Within r²SCAN, ordered InP0.4Sb0.6 (space group Imm2, #44) is found to have a volume of 31 Å³ per atom.

Within SevenNet-l3i5+D3(BJ) (machine-learned potential), YTaBr4Cl4 (space group P2) is found to have a volume of 31 Å³ per atom.